First-principles data

Task: estimate the r2SCAN+rVV10 result for NaCePu<sub>2</sub>Se<sub>4</sub> in P2/m.
Answer: mean atomic volume 26.2 Å³/atom